{"formula": "BeNiO3", "sg": "P6_3/mmc", "case": "no spin", "xc": "r²SCAN", "density [g/cm³]": 3.54, "cohesive energy [eV/atom]": 4.78}